First-principles data

| crystal | symmetry | functional | result |
|---|---|---|---|
| tetragonal zircon bismuth vanadate | I4_1/amd, no. 141 | PBEsol | elastic stiffness coefficient c33 284.5 GPa; elastic stiffness coefficient c44 35.37 GPa; Poisson's ratio (Hill) 0.362; polycrystalline longitudinal sound velocity 5.225 km s⁻¹; polycrystalline transverse sound velocity 2.429 km s⁻¹; Debye temperature Θ_D from the average sound velocity 335.9 K |
| HfCdZn | P4/nmm | PBEsol | elastic stiffness coefficient c33 126.9 GPa; elastic stiffness coefficient c44 47.60 GPa; ħω_p (directional average) 4.578 eV; ω_p (basal plane) 4.956 eV; c-axis Drude plasma frequency 3.708 eV; direction-averaged resistivity scaling figure of merit (ρ_0λ) 14.70 10⁻¹⁶ Ω m² |
| cesium niobate | P4mm, no. 99 | PBEsol | elastic stiffness coefficient c33 58.70 GPa; elastic stiffness coefficient c44 26.81 GPa; Poisson's ratio (Hill) 0.304; polycrystalline longitudinal sound velocity 4.630 km s⁻¹; polycrystalline transverse sound velocity 2.459 km s⁻¹; Debye temperature Θ_D from the average sound velocity 314.2 K |
| ZnRu6Si | P4/mmm, no. 123 | PBEsol | elastic stiffness coefficient c33 405.3 GPa; elastic stiffness coefficient c44 133.5 GPa; Poisson's ratio (Hill) 0.338; polycrystalline longitudinal sound velocity 6.204 km s⁻¹; polycrystalline transverse sound velocity 3.069 km s⁻¹; Debye temperature Θ_D from the average sound velocity 434.2 K |
| AuPd3Ca2 | R-3m, no. 166 | HSE06 | elastic stiffness coefficient c33 166.2 GPa; elastic stiffness coefficient c44 33.38 GPa; Poisson's ratio (Hill) 0.319; polycrystalline longitudinal sound velocity 4.153 km s⁻¹; polycrystalline transverse sound velocity 2.139 km s⁻¹; Debye temperature Θ_D from the average sound velocity 264.2 K |
| Nb2TaZrN4 | P3m1, no. 156 | PBEsol | elastic stiffness coefficient c33 651.7 GPa; elastic stiffness coefficient c44 181.7 GPa; Poisson's ratio (Hill) 0.244; polycrystalline longitudinal sound velocity 7.717 km s⁻¹; polycrystalline transverse sound velocity 4.491 km s⁻¹; Debye temperature Θ_D from the average sound velocity 672.7 K |
| NiCaC | P4_2/mmc, no. 131 | r2SCAN | elastic stiffness coefficient c33 131.1 GPa; elastic stiffness coefficient c44 31.62 GPa; Poisson's ratio (Hill) 0.299; polycrystalline longitudinal sound velocity 6.510 km s⁻¹; polycrystalline transverse sound velocity 3.485 km s⁻¹; Debye temperature Θ_D from the average sound velocity 461.7 K |
| CaSrSb | I4/mmm, no. 139 | BEEF-vdW | elastic stiffness coefficient c33 75.64 GPa; elastic stiffness coefficient c44 21.96 GPa; Poisson's ratio (Hill) 0.189; polycrystalline longitudinal sound velocity 4.019 km s⁻¹; polycrystalline transverse sound velocity 2.489 km s⁻¹; Debye temperature Θ_D from the average sound velocity 248.7 K |
| GaRhSr | P4/nmm, no. 129 | HSE06 | elastic stiffness coefficient c33 31.25 GPa; elastic stiffness coefficient c44 23.98 GPa; Poisson's ratio (Hill) 0.193; polycrystalline longitudinal sound velocity 3.582 km s⁻¹; polycrystalline transverse sound velocity 2.210 km s⁻¹; Debye temperature Θ_D from the average sound velocity 250.5 K |
| AlPt6Ta | P4/mmm, no. 123 | PBEsol | elastic stiffness coefficient c33 376.3 GPa; elastic stiffness coefficient c44 132.6 GPa; Poisson's ratio (Hill) 0.317; polycrystalline longitudinal sound velocity 4.676 km s⁻¹; polycrystalline transverse sound velocity 2.421 km s⁻¹; Debye temperature Θ_D from the average sound velocity 327.1 K |
| Au2Sc3Mg3 | P-62m, no. 189 | PBEsol | elastic stiffness coefficient c33 99.79 GPa; elastic stiffness coefficient c44 17.24 GPa; Poisson's ratio (Hill) 0.368; polycrystalline longitudinal sound velocity 4.133 km s⁻¹; polycrystalline transverse sound velocity 1.887 km s⁻¹; Debye temperature Θ_D from the average sound velocity 229.6 K |
| PtLi5 | P-62m, no. 189 | PBEsol | elastic stiffness coefficient c33 78.22 GPa; elastic stiffness coefficient c44 13.29 GPa; Poisson's ratio (Hill) 0.321; polycrystalline longitudinal sound velocity 3.483 km s⁻¹; polycrystalline transverse sound velocity 1.789 km s⁻¹; Debye temperature Θ_D from the average sound velocity 242.1 K |